rhombohedral ordered Cd0.25Hg0.5Zn0.25Te (R3m) by r²SCAN => ρ 8.345 g cm⁻³, mean nearest-neighbor separation 2.970 Å, a 4.232 Å, c lattice constant 41.92 Å, average distance from the Cd site to its 6 nearest neighbors 3.024 Å
CsZnAs3O6 (R3) by r²SCAN => ρ 4.228 g cm⁻³, mean nearest-neighbor separation 1.897 Å, a 9.394 Å, c lattice constant 8.002 Å, average distance from the Zn site to its 3 nearest neighbors 1.924 Å
orthorhombic Ti5Fe (Cmmm) by r²SCAN => ρ 5.216 g cm⁻³, mean nearest-neighbor separation 2.596 Å, a 4.490 Å, unit-cell parameter b 13.86 Å, c lattice constant 3.019 Å, average distance from the Ti site to its 12 nearest neighbors 2.855 Å
orthorhombic Mo5Ir (Amm2) by PBEsol => ρ 12.21 g cm⁻³, mean nearest-neighbor separation 2.642 Å, a 4.568 Å, unit-cell parameter b 2.642 Å, c lattice constant 15.15 Å, average distance from the Mo site to its 12 nearest neighbors 2.794 Å
trigonal Pd2PTe3 (P-3m1) by PBEsol => ρ 7.856 g cm⁻³, mean nearest-neighbor separation 2.582 Å, a 7.895 Å, c lattice constant 4.907 Å, average distance from the P site to its 3 nearest neighbors 2.483 Å
tetragonal Hf8Pt (I4/mmm) by r²SCAN => ρ 14.37 g cm⁻³, mean nearest-neighbor separation 2.952 Å, a 10.68 Å, c lattice constant 3.291 Å, mean radius of the first coordination shell around the hafnium site 3.148 Å
trigonal Ba3CaRu2S9 (P-3m1) by r²SCAN => ρ 4.468 g cm⁻³, mean nearest-neighbor separation 2.570 Å, a 6.958 Å, c lattice constant 8.357 Å, mean radius of the first coordination shell around the sulfur site 2.337 Å
C7H3F2P (P21/m) by r²SCAN+D3(BJ) => ρ 1.534 g cm⁻³, mean nearest-neighbor separation 1.248 Å, a 3.846 Å, unit-cell parameter b 7.652 Å, c lattice constant 11.48 Å, conventional unit-cell parameter β 90.16 deg
tetragonal Ti2Fe2In (P4/mbm) by r²SCAN (remark: doubtful) => ρ 6.860 g cm⁻³, mean nearest-neighbor separation 2.505 Å, a 7.037 Å, c lattice constant 3.151 Å, average distance from the Fe site to its 11 nearest neighbors 2.718 Å
tetragonal ordered LuW0.5Mo0.5 (P4mm) by r²SCAN => ρ 12.13 g cm⁻³, mean nearest-neighbor separation 2.841 Å, a 3.281 Å, c lattice constant 8.011 Å, average distance from the Lu site to its 13 nearest neighbors 3.316 Å
MgGeO3 (R32) by r²SCAN => ρ 5.015 g cm⁻³, mean nearest-neighbor separation 1.924 Å, a 4.993 Å, c lattice constant 13.34 Å, average distance from the Mg site to its 6 nearest neighbors 2.075 Å; vs expt.: MgGeO3 (ilmenite, R-3): density 4.97 g/cm³
orthorhombic Mg2CdSnSe4 (Pmm2) by PBEsol => ρ 5.504 g cm⁻³, mean nearest-neighbor separation 2.759 Å, a 3.969 Å, unit-cell parameter b 5.665 Å, c lattice constant 7.994 Å, average distance from the Cd site to its 6 nearest neighbors 2.857 Å